Calculated properties

Task: estimate the r²SCAN result for the Si$_{Sb}$ defect in tetragonal La$_4$BiSb [I4mm, tetragonal] (1 out of 5).
Answer: density of states N(E) averaged over approximately E$_F$ ± 0.4 eV 1.093 states/eV per atom

Task: estimate the rev-vdW-DF2 result for monoclinic ordered PtS$_{0.5}$Se$_{1.5}$ [P2/m, monoclinic].
Answer: density of states N(E) averaged over approximately E$_F$ ± 0.4 eV 0.231 states/eV per atom

Task: estimate the PBE result for B1 HfN.
Answer: density of states N(E) averaged over approximately E$_F$ ± 0.4 eV 0.281 states/eV per atom

Q: What does PBE give for the Mg$_{i}^{0}$ defect in trigonal La$_2$MgIn$_9$ [P$\bar{3}$m1, trigonal] (36 atoms per supercell)?
A: The density of states N(E) averaged over approximately E$_F$ ± 0.4 eV is 0.525 states/eV per atom.